Simulation summary

r2SCAN + Boltzmann transport with a constant mean free path run on BaGaGe in P6_3/mmc, cell and coordinates from the r²SCAN meta-GGA (remark: not checked against measurements) finished: transverse orbital magnetoresistance Δρ/ρ (averaged over three axes, with field times mean free path at 100 T nm) = 0.94 %, transverse orbital magnetoresistance Δρ/ρ (averaged over three axes, with field times mean free path at 1000 T nm) = 38 %, longitudinal orbital magnetoresistance Δρ/ρ (averaged over three axes, with field times mean free path at 100 T nm) = 0.15 %, longitudinal orbital magnetoresistance Δρ/ρ (averaged over three axes, with field times mean free path at 1000 T nm) = 6.6 %
optB88-vdW//rev-vdW-DF2 run on CH3C(O)NCH on Ru(0001) (remark: the same calculation in rev-vdW-DF2 missed its lab check) finished: formation energy (against CH4(g), NH3(g), H2O(g) and H2(g)) = 2.58 eV
LAK on r2SCAN geometries run on In-Ga-Zn oxide (amorphous, 1:2:1 metal atomic ratio), Zn atom (bonded to 4 O; 2.60 Å from the defect) at interstitial H (charge -1; as H on metal; nearest metals Zn at 1.7 Å, Ga at 1.9 Å, Zn at 2.6 Å, Ga at 2.9 Å and In at 3.0 Å) (remark: such values missed their lab check; a learned potential made the glass; usually not the lowest form at this charge; includes a lasting rearrangement of the glass) finished: quadrupole coupling C_Q of ⁶⁷Zn = 22.7 MHz
DFT (PBEsol) run on clean Si(001)-(2×1) surface, band of the Si-H stretch of SiH bonded to Ge and two Si (one mode per cell) at the reacting site after the step SiH3CH3(g) → SiH2CH3* + H* (at the two atoms of one dimer (bare Si and bare Ge)), simulation cell of 2.4 nm² (remark: the product may have lower forms) finished: mean length of the stretching bonds = 1.508 Å
r2SCAN on HSE06 geometries run on α-Al2O3 in R-3c, La on Al's site, charge +1, spin 1/2, about C1 symmetry, nucleus: O with 4 Al at 1.86 to 1.98 Å, 2.59 Å from the atom with the most spin (remark: in a test radical the isotropic part was over 25% off the all-electron value) finished: isotropic ¹⁷O hyperfine coupling a = -4.33 MHz, axial ¹⁷O hyperfine coupling b (A∥ = a + 2b) = -5.55 MHz
HSE06 hybrid DFT run on near-interface Si dangling bond (back bonds: 2 Si, 1 O) in Al2O3 on Si(001), 0.6 Å inside the Si from interface 2, where its bottom (001) surface meets Al2O3 (remark: one site in one model) finished: net spin moment (charge state +1) = 0.00 μB, length of the Si atom's shortest bond, to O (charge state +1) = 1.608 Å, intrinsic atomic orbital (IAO) charge of the Si atom (charge state +1) = 0.81 e
HSE06 on r2SCAN geometries run on underdense amorphous InGaZnO4 of density 5.24 g/cm³, Zn atom (bonded to 4 O at 1.95 to 2.05 Å), defect-free, melt-quenched sample 6 (remark: such values missed their lab check; a learned potential made the glass; the sign means little, as η is near 1) finished: quadrupole coupling C_Q of ⁶⁷Zn = 20.5 MHz
rev-vdW-DF2//r2SCAN+rVV10 run on pristine Cu(111), reaction AlH3(NMe3) → AlH2(NMe3)* + H* (AlH3(NMe3) = trihydrido(trimethylamine)aluminium), supercell area of 0.88 nm² (remark: not checked against measurements) finished: reaction energy (from the separated reactants to the adsorbed products, with the surface annealed) = -1.67 eV
ωB97M-V/SMD//B3LYP-D4 run on the aqueous cleavage of the Si-Br bond of SiH3-Br by water (helped by HF), 3 further explicit waters, etchant at 1 mol/L, associative path (remark: this method missed its lab check; the change with temperature is unreliable; rough, as its top isn't a saddle) finished: Gibbs energy barrier at 80 °C (largest rise from the reactants or any minimum reached first, even off the path) = 41.9 kJ/mol, log10 of the Eyring rate per bond in s⁻¹ (80 °C, 1 mol/L of etchant) = 6.7
ωB97M-V//ωB97X-D3(BJ) run on product complex (PC) for the ligand exchange GeH4(g) + AlCl3(g) → GeH3Cl(g) + AlHCl2(g), 2S+1 = 1 (remark: not checked against measurements) finished: enthalpy at 298 K relative to the separated reactants = 23.8 kJ/mol
r2SCAN on r2SCAN+rVV10 geometries run on bare Rh(111) surface, surface Rh atom (bonded to 9 Rh, and to S of the adsorbate; 0.1 Å above the adsorbate-free surface's top heavy atom; one of 2 alike) beside intact adsorbed SO2, adsorbate coverage of 1.01 per nm² finished: Bader charge of Rh (ground state) = -0.01 e, Bader charge of Rh (with the core hole, counting its charge) = -0.12 e
HSE06 hybrid DFT run on monoclinic zirconium oxide in P2_1/c, Se-on-O substitution, at the 4e position, surrounded by 3 zirconium and 1 oxygen atoms averaging 2.21 Å away (remark: the host's gap may be too narrow) finished: transition level above valence band (+4/+2) = 1.78 eV, transition level below conduction band (+4/+2) = 3.49 eV, transition level above valence band (+2/0) = 2.41 eV, transition level below conduction band (+2/0) = 2.85 eV
HSE06-D3//r2SCAN+rVV10 run on Si2H6/a-HfO2 with 6.7 surface OH groups per nm², molecularly adsorbed at 0.84 per nm² (remark: not checked against measurements; one small patch, and a learned potential made the glass) finished: adsorption energy (negative if bound) = -0.79 eV
r2SCAN meta-GGA run on In-Ga-Zn oxide (amorphous, 2:3:1 metal atomic ratio), O atom (bonded to 2 In and 1 Ga; 3.05 Å from the defect) at an O vacancy holding two H (charge +2; as one H on metal and a hydroxyl; the missing O was bonded to 2 In, 1 Ga and 1 Zn; nearest metals Ga at 1.8 Å, In at 2.2 Å, Zn at 2.5 Å, In at 2.5 Å and In at 3.6 Å) (remark: such values missed their lab check; a learned potential made the glass) finished: quadrupole coupling C_Q of ¹⁷O = 6.23 MHz, field-gradient asymmetry η = 0.28
dielectric-dependent range-separated hybrid r2SCAN run on in-plane O_Te + V_Te pair in a suspended 2H-MoTe2 monolayer (remark: the defect holds the carrier little better than the perfect sheet does; such values missed their lab check) finished: transition level above valence band (-1/-2) = 2.23 eV, transition level below conduction band (-1/-2) = -0.33 eV, transition level relative to the vacuum level (-1/-2) = -3.17 eV
transition-state theory on optB88-vdW//r2SCAN+rVV10 run on pristine Mo(110), reaction MoCl5 → MoCl4* + Cl* at a full inhibitor layer of methanesulfonic acid (bound by MeSO3H → CH3SO3* + ½ H2; 5.9 per nm²), A = 1.54 nm², P = 10 Pa (remark: not checked against measurements; each molecule is taken to wait as the bound ion; the adsorbed precursor is ionized, so this holds only at about one per cell; the inhibitors move aside, over an unknown barrier; with estimated vibrations) finished: log10 of the rate constant of the reaction from the adsorbed state in s⁻¹ (400 °C) = -9.9
r2SCAN+rVV10 run on initially clean, siloxane-terminated α-quartz SiO2(0001) surface after adsorption of 7.0 HBr molecules per nm², cell area 1.44 nm² (remark: a rebuilt layer, which a real surface needn't reach; from a provisional projection) finished: mean ICOHP of the intact back bonds to O before the modification (surface Si bonded to 1 Br of the added atoms) = -9.15 eV, mean ICOHP of the intact back bonds to O after the modification (surface Si bonded to 1 Br of the added atoms) = -8.84 eV
detailed balance with unit sticking on optB88-vdW//rev-vdW-DF2 run on Cl_ad on the Ni/Si-terminated (111) facet of NiSi (remark: the same calculation in rev-vdW-DF2 missed its lab check on binding energies) finished: log10 of the desorption rate constant in s⁻¹ (200 °C) = -26.0, log10 of the desorption rate constant in s⁻¹ (300 °C) = -19.0, log10 of the desorption rate constant in s⁻¹ (400 °C) = -14.1
r2SCAN meta-GGA run on Ti2InC in P63/mmc (remark: not checked against measurements) finished: share of the Fermi surface area (open sheets) = 90 %, share of the Fermi surface area (closed electron pockets) = 9 %, share of the Fermi surface area (closed hole pockets) = 1 %
PBE0-D3(BJ) on r2SCAN+rVV10 geometries run on hydrogenated amorphous silicon carbon nitride (SiCN:H) with 39 at.% H (model composition Si36N22C28H54), reaction Si-C + H2O → Si-OH + H-C of one molecule with one Si-C bond, at one bond of length 1.91 Å chosen for a low saddle-point energy, nearest neighbours 1 N and 3 C for the attacked Si and 4 Si for the leaving C (at 99°, 102° and 108° relative to the bond) (remark: barely checked against measurements; the glass is a bond-switching model; other bonds change too; probably about 0.2 eV too low, to judge by coupled cluster on molecules; the highest of 3 saddles) finished: transition-state energy (relative to the free gas and the empty glass) = 0.86 eV, activation barrier (from the molecule's lowest state beside the bond) = 1.05 eV
r2SCAN molecular dynamics run on pristine W(100), one impact of a neutral 8 eV He atom, normal incidence, impact parameters 0.81 Å to top-layer W and 1.67 Å to W at depth 1.5 Å, slab at 0 K, depth measured from the topmost host atom, positive inward (remark: one trajectory, not a mean) finished: depth of the projectile (at 19.3 fs) = -0.95 Å, depth of the projectile (at 23.1 fs) = -1.10 Å, depth of the projectile (at 30.5 fs) = -1.59 Å, depth of the projectile (at 37.5 fs) = -2.22 Å, depth of the projectile (at 44.3 fs) = -2.89 Å, depth of the projectile (at 51.1 fs) = -3.56 Å
r2SCAN (VASP) run on NiAs-type CuSn in P6_3/mmc (remark: not checked against measurements) finished: ballistic conductance per area (across the (0001) plane) = 0.794 ×10¹⁵ S/m², ballistic conductance per area (across the (10-10) plane) = 0.827 ×10¹⁵ S/m², ballistic conductance per area (across the (11-20) plane) = 0.835 ×10¹⁵ S/m², ballistic conductance per area (across the (10-11) plane) = 0.794 ×10¹⁵ S/m², ballistic conductance per area (mean over all planes) = 0.802 ×10¹⁵ S/m²
r2SCAN meta-GGA run on A15 Mo3Sn in Pm-3n (remark: not checked against measurements) finished: share of the projected density of states at the Fermi level (Mo s orbitals) = 2 %, share of the projected density of states at the Fermi level (Mo p orbitals) = 2 %, share of the projected density of states at the Fermi level (Mo d orbitals) = 92 %, share of the projected density of states at the Fermi level (Sn p orbitals) = 4 %, share of the projected density of states at the Fermi level (Sn d orbitals) = 1 %
RPBE//rev-vdW-DF2 run on the reaction Al(dmap)Cl* → AlCl* + dmap* on Al-terminated θ-CuAl2(001), dmap: 1-dimethylamino-2-propoxide (remark: DFT didn't follow the whole path) finished: activation barrier from the adsorbed reactant = 1.42 eV